{"formula": "C4H8CuN4O8", "sg": "C2/c", "xc": "r²SCAN+rVV10", "avg. Bader vol. (Cu) [Å^3]": 9.6, "avg. Bader vol. (C) [Å^3]": 9.0, "avg. Bader vol. (O) [Å^3]": 15.2, "avg. Bader vol. (N) [Å^3]": 8.9, "avg. Bader vol. (H) [Å^3]": 3.2}
{"formula": "tetragonal Co₅Zn₂AlB₂", "sg": "P4/mbm, tetragonal", "xc": "DFT (r2SCAN)", "avg. Bader vol. (Co) [Å^3]": 12.1, "avg. Bader vol. (Zn) [Å^3]": 10.5, "avg. Bader vol. (Al) [Å^3]": 5.2, "avg. Bader vol. (B) [Å^3]": 7.0}
{"formula": "tetragonal LaPt₂As₂", "sg": "I4/mmm, tetragonal", "xc": "DFT (r2SCAN)", "avg. Bader vol. (La) [Å^3]": 21.6, "avg. Bader vol. (Pt) [Å^3]": 22.0, "avg. Bader vol. (As) [Å^3]": 17.8}
{"formula": "tetragonal MgZr₃Tc₂", "sg": "P4/mmm, tetragonal", "xc": "DFT (r2SCAN)", "avg. Bader vol. (Mg) [Å^3]": 13.1, "avg. Bader vol. (Zr) [Å^3]": 17.4, "avg. Bader vol. (Tc) [Å^3]": 24.9}
{"formula": "cubic ScPtZn₂", "sg": "Fm3̄m, cubic", "xc": "DFT (r2SCAN)", "avg. Bader vol. (Sc) [Å^3]": 10.4, "avg. Bader vol. (Pt) [Å^3]": 23.4, "avg. Bader vol. (Zn) [Å^3]": 13.6}
{"formula": "tetragonal Ag₂(SH)Cl", "sg": "P4mm, tetragonal", "xc": "r²SCAN+rVV10", "avg. Bader vol. (Ag) [Å^3]": 20.1, "avg. Bader vol. (H) [Å^3]": 5.3, "avg. Bader vol. (S) [Å^3]": 19.7, "avg. Bader vol. (Cl) [Å^3]": 25.5}
{"formula": "triclinic C₇H₇N₅O₃", "sg": "P1̄, triclinic", "xc": "r²SCAN+rVV10", "avg. Bader vol. (C) [Å^3]": 6.1, "avg. Bader vol. (H) [Å^3]": 3.5, "avg. Bader vol. (O) [Å^3]": 16.3, "avg. Bader vol. (N) [Å^3]": 13.1}
{"formula": "hexagonal Sr₂AuZnSn₂", "sg": "P6̄m2, hexagonal", "xc": "DFT (r2SCAN)", "avg. Bader vol. (Sr) [Å^3]": 21.0, "avg. Bader vol. (Au) [Å^3]": 32.4, "avg. Bader vol. (Zn) [Å^3]": 24.4, "avg. Bader vol. (Sn) [Å^3]": 37.0}
{"formula": "Sr2ZnTaO6", "sg": "C2/m", "xc": "DFT (r2SCAN)", "avg. Bader vol. (Sr) [Å^3]": 15.9, "avg. Bader vol. (Zn) [Å^3]": 7.9, "avg. Bader vol. (Ta) [Å^3]": 8.8, "avg. Bader vol. (O) [Å^3]": 12.9}
{"formula": "orthorhombic LaPd₂", "sg": "Cmcm, orthorhombic", "xc": "DFT (r2SCAN)", "avg. Bader vol. (La) [Å^3]": 21.0, "avg. Bader vol. (Pd) [Å^3]": 21.3}
{"formula": "Sr3Ag4Si4", "sg": "Immm", "xc": "DFT (r2SCAN)", "avg. Bader vol. (Sr) [Å^3]": 19.3, "avg. Bader vol. (Ag) [Å^3]": 24.0, "avg. Bader vol. (Si) [Å^3]": 24.2}
{"formula": "monoclinic Sr₂Zn₃In", "sg": "Cm, monoclinic", "xc": "DFT (r2SCAN)", "avg. Bader vol. (Sr) [Å^3]": 20.6, "avg. Bader vol. (Zn) [Å^3]": 25.8, "avg. Bader vol. (In) [Å^3]": 33.0}
{"formula": "tetragonal MgCoRh₂N", "sg": "P4/mmm, tetragonal", "xc": "DFT (r2SCAN)", "avg. Bader vol. (Mg) [Å^3]": 5.4, "avg. Bader vol. (Co) [Å^3]": 12.1, "avg. Bader vol. (Rh) [Å^3]": 18.6, "avg. Bader vol. (N) [Å^3]": 7.5}
{"formula": "rhombohedral AuIrS₂", "sg": "R3̄m, rhombohedral", "xc": "DFT (r2SCAN)", "avg. Bader vol. (Au) [Å^3]": 26.4, "avg. Bader vol. (Ir) [Å^3]": 15.7, "avg. Bader vol. (S) [Å^3]": 17.4}
{"formula": "tetragonal Mg₃Sn₅", "sg": "P4/mmm, tetragonal", "xc": "DFT (r2SCAN)", "avg. Bader vol. (Mg) [Å^3]": 7.9, "avg. Bader vol. (Sn) [Å^3]": 34.4}
{"formula": "monoclinic Ca₂PtIrO₆", "sg": "C2/m, monoclinic", "xc": "DFT (r2SCAN)", "avg. Bader vol. (Ca) [Å^3]": 10.7, "avg. Bader vol. (Pt) [Å^3]": 12.8, "avg. Bader vol. (Ir) [Å^3]": 12.3, "avg. Bader vol. (O) [Å^3]": 11.2}
{"formula": "monoclinic Bi₂NiInO₆", "sg": "Pc, monoclinic", "xc": "r²SCAN+U", "avg. Bader vol. (Bi) [Å^3]": 16.3, "avg. Bader vol. (Ni) [Å^3]": 8.9, "avg. Bader vol. (In) [Å^3]": 11.5, "avg. Bader vol. (O) [Å^3]": 12.5}
{"formula": "cubic SrMnAl₃", "sg": "Pm3̄m, cubic", "xc": "DFT (r2SCAN)", "avg. Bader vol. (Sr) [Å^3]": 19.5, "avg. Bader vol. (Mn) [Å^3]": 33.9, "avg. Bader vol. (Al) [Å^3]": 17.4}
{"formula": "monoclinic C₂H₁₂FN₆O₃P", "sg": "Cm, monoclinic", "xc": "r²SCAN+rVV10", "avg. Bader vol. (C) [Å^3]": 4.5, "avg. Bader vol. (H) [Å^3]": 2.7, "avg. Bader vol. (P) [Å^3]": 2.9, "avg. Bader vol. (O) [Å^3]": 16.9, "avg. Bader vol. (N) [Å^3]": 17.3, "avg. Bader vol. (F) [Å^3]": 17.9}
{"formula": "tetragonal V₄MoIr₅", "sg": "P4/mmm, tetragonal", "xc": "DFT (r2SCAN)", "avg. Bader vol. (V) [Å^3]": 9.1, "avg. Bader vol. (Mo) [Å^3]": 12.7, "avg. Bader vol. (Ir) [Å^3]": 18.1}
{"formula": "triclinic KAgHgBr₆", "sg": "P1, triclinic", "xc": "r²SCAN+rVV10", "avg. Bader vol. (K) [Å^3]": 23.0, "avg. Bader vol. (Ag) [Å^3]": 24.3, "avg. Bader vol. (Hg) [Å^3]": 23.6, "avg. Bader vol. (Br) [Å^3]": 34.6}
{"formula": "monoclinic LaMnZn₁₁", "sg": "C2/m, monoclinic", "xc": "DFT (r2SCAN)", "avg. Bader vol. (La) [Å^3]": 21.9, "avg. Bader vol. (Mn) [Å^3]": 13.5, "avg. Bader vol. (Zn) [Å^3]": 15.5}
{"formula": "rhombohedral C₁₂H₂₄Br₂N₆S₃Zn", "sg": "R3, rhombohedral", "xc": "r²SCAN+rVV10", "avg. Bader vol. (N) [Å^3]": 14.7, "avg. Bader vol. (H) [Å^3]": 5.2, "avg. Bader vol. (Zn) [Å^3]": 13.1, "avg. Bader vol. (C) [Å^3]": 10.1, "avg. Bader vol. (S) [Å^3]": 28.9, "avg. Bader vol. (Br) [Å^3]": 38.0}
{"formula": "Li2MgTeSe4", "sg": "Imma", "xc": "DFT (r2SCAN)", "avg. Bader vol. (Li) [Å^3]": 4.0, "avg. Bader vol. (Mg) [Å^3]": 6.2, "avg. Bader vol. (Te) [Å^3]": 21.4, "avg. Bader vol. (Se) [Å^3]": 34.3}
{"formula": "monoclinic Y₂BiO₅", "sg": "P2₁/c, monoclinic", "xc": "DFT (r2SCAN)", "avg. Bader vol. (Y) [Å^3]": 12.4, "avg. Bader vol. (Bi) [Å^3]": 16.2, "avg. Bader vol. (O) [Å^3]": 13.7}
{"formula": "cubic Cs₂RbScCl₆", "sg": "Fm3̄m, cubic", "xc": "r²SCAN+rVV10", "avg. Bader vol. (Cs) [Å^3]": 42.5, "avg. Bader vol. (Rb) [Å^3]": 24.9, "avg. Bader vol. (Sc) [Å^3]": 9.4, "avg. Bader vol. (Cl) [Å^3]": 35.5}
{"formula": "orthorhombic Sr₃PuN₄", "sg": "Fmm2, orthorhombic", "xc": "DFT (r2SCAN)", "avg. Bader vol. (Sr) [Å^3]": 17.7, "avg. Bader vol. (Pu) [Å^3]": 17.5, "avg. Bader vol. (N) [Å^3]": 17.4}
{"formula": "orthorhombic Ta₆W₅Ir", "sg": "Immm, orthorhombic", "xc": "DFT (r2SCAN)", "avg. Bader vol. (Ta) [Å^3]": 14.2, "avg. Bader vol. (W) [Å^3]": 18.6, "avg. Bader vol. (Ir) [Å^3]": 21.5}
{"formula": "FeU2S5", "sg": "C2/c", "xc": "DFT (r2SCAN)", "avg. Bader vol. (Fe) [Å^3]": 10.6, "avg. Bader vol. (U) [Å^3]": 18.7, "avg. Bader vol. (S) [Å^3]": 23.1}
{"formula": "tetragonal HfNiP₂", "sg": "P4/nmm, tetragonal", "xc": "DFT (r2SCAN)", "avg. Bader vol. (Hf) [Å^3]": 12.4, "avg. Bader vol. (Ni) [Å^3]": 10.4, "avg. Bader vol. (P) [Å^3]": 16.9}
{"formula": "rhombohedral Cs₅AuBi₂", "sg": "R3̄m, rhombohedral", "xc": "r²SCAN+rVV10", "avg. Bader vol. (Cs) [Å^3]": 41.8, "avg. Bader vol. (Au) [Å^3]": 38.6, "avg. Bader vol. (Bi) [Å^3]": 60.2}
{"formula": "rhombohedral CaMgAu₄Sn₂", "sg": "R3̄m, rhombohedral", "xc": "DFT (r2SCAN)", "avg. Bader vol. (Ca) [Å^3]": 13.7, "avg. Bader vol. (Mg) [Å^3]": 5.7, "avg. Bader vol. (Au) [Å^3]": 26.4, "avg. Bader vol. (Sn) [Å^3]": 21.7}